Simulation summary

m-WO3(001), clean before modification, with 1.8 O nm⁻² converted to 2 F each, 1.08 nm² cell / r2SCAN+rVV10 (remark: from a provisional projection) / mean ICOHP of the intact back bonds to O before the modification (surface W bonded to 1 F of the added atoms) -6.62 eV / mean ICOHP of the intact back bonds to O after the modification (surface W bonded to 1 F of the added atoms) -6.84 eV